cubic ruthenium monosilicide (Pm-3m), shear displacement of 1/2[1-11] across the (110) slip plane
functional: r2SCAN meta-GGA
remark: not checked against measurements
theoretical shear strength from the maximum slope of the γ-surface slip path, with relaxation only perpendicular to the slip plane: 20.58 GPa
generalised stacking fault energy at complete slip, with relaxation restricted to the normal direction: 1467 mJ/m²